Computed values

r2SCAN run on Sr2PtAl3 in P63/mmc finished: calculated bandgap energy = 0.00 eV
GW (G₀W₀@r2SCAN) run on Rb2SiS3 in C2/m finished: calculated bandgap energy = 5.14 eV
HSE06 run on Br6CeFr2Na in Fm-3m finished: calculated bandgap energy = 4.81 eV
r2SCAN run on MgAgAs-type LuPtSb finished: calculated bandgap energy = 0.13 eV
HSE06 run on Ag2GaMnS4 in I-4 finished: calculated bandgap energy = 0.00 eV
r2SCAN run on glaserite-type K3O8TmV2 (remark: 4f levels left out) finished: calculated bandgap energy = 3.79 eV
HSE06 run on CaGeHfO5 in C2/c finished: calculated bandgap energy = 5.62 eV
HSE06 run on C2H5ClN6PbS in P21/c finished: calculated bandgap energy = 4.13 eV
r2SCAN run on La4Y15Sc in P4/mmm finished: calculated bandgap energy = 0.00 eV
HSE06 run on AuRbSSe2U in C2/m finished: calculated bandgap energy = 2.03 eV
HSE06 run on CaLa2O6V in P21/c finished: calculated bandgap energy = 2.70 eV
HSE06 run on YBS3 in P21/c finished: calculated bandgap energy = 2.86 eV